First-principles data

Task: estimate the LDA result for In3Bi2SbS6 in Cm (remark: doubtful: the cell and its end members may not have kept one structure).
Answer: mixing energy relative to InBiS₂ and InSbS₂ in the R3m structure -0.748 meV atom⁻¹